Calculated properties

Ba₄SrAu₂O₈ (I4/mmm, no. 139) was studied in r2SCAN, where its formation energy equals -2.10 eV per atom.
Within HSE06, SrCuGa (P6₃/mmc, no. 194) is found to have a density of states within about 0.2 eV of the Fermi level of 0.672 states/eV per atom.
Within SevenNet-l3i5 (machine-learned potential), LaLuO3 (P-6m2) is found to have a shear modulus (Hill average) of 35.85 GPa, a Young's modulus (Hill average) of 96.22 GPa, an elastic constant C11 of 139.4 GPa, an elastic constant C12 of 92.40 GPa, an elastic constant C13 of 39.27 GPa and an elastic constant C33 of 314.8 GPa.
Within SevenNet-0 (machine-learned potential), Hf₄ZnP (I422, no. 97) is found to have a formation energy of -0.57 eV per atom.
Within PBEsol, NaNbS₃ (R3̄, no. 148) is found to have a static dielectric constant of 19.0.
Within vdW-DF-cx, Li₂CrOBr₅ (Cm, no. 8) (remark: doubtful) is found to have a mean electron effective mass of 3.08 electron masses.
Within HSE06, Ga₃AlAsSb₃ (P3m1, no. 156) (uniaxial [112̄0] strain of -2%) is found to have an energy relative to the unstrained cell of 3.281 meV/atom and a uniaxial stress, positive in tension of -1.946 GPa.
Zn3STe2 (Cmc21) was studied in SG4, where its hole mass (harmonic mean over directions) equals 0.321 m_e.
ZnIn₂SiN₄ (I4̄2m, no. 121) was studied in PBEsol (remark: without LO-TO splitting), where its highest zone-center phonon frequency equals 762 cm⁻¹.
ScGaAl₂N₄ (P3m1, no. 156) was studied in PET-OMat-S (machine-learned potential) (remark: without LO-TO splitting), where its highest zone-center phonon frequency equals 750 cm⁻¹.
Within r²SCAN+SOC, Ti₃HfZn₄ (P4/mmm, no. 123) is found to have a volume of 15.8 Å³ per atom.
Within r2SCAN, PtN2 (Pa-3) (-1.5% uniaxial strain along [001]) is found to have a density of 13.38 g/cm³, a mean distance to the nearest neighbour of 1.630 Å, a shortest distance from N to its first shell of neighbours of 1.416 Å, a longest distance from N to its first shell of neighbours of 1.416 Å and a mean transverse strain of 0.180 %.